DFT results

1. monoclinic Ti$_2$CuO$_5$ [#15]: r²SCAN and HSE06 electronic permittivity 5.34, ionic permittivity 20.8, refractive index 2.31, birefringence 0.093, reflectance below the gap 0.157, electronic polarisability 11.9 Å³ per formula unit
2. orthorhombic In$_2$SiO$_5$ [#58]: r2SCAN nearest neighbours (Si–O) 1.64 Å, nearest neighbours (In–O) 2.02 Å